formula  space group  theory  remark  result
cubic NbNi7  Fm-3m, no. 225  RPA@PBEsol  doubtful: it includes the strain energy of another functional's geometry  ΔHf -0.05 eV/atom
monoclinic Pb3ZrNb2O9  Cm, no. 8  DFT (r2SCAN)  -  crystallographic density Dx 8.338 g/cc; average nearest-neighbor distance ⟨dNN⟩ 2.124 Å; a 10.13 Å; unit-cell edge length b 5.812 Å; unit cell dimension c 7.049 Å; angle β between the conventional lattice vectors a and c 90.40 deg